Computed values

DFT (r2SCAN) gives the (001) surface of MgCoGa [P4/nmm] a workfunction of 3.23 eV.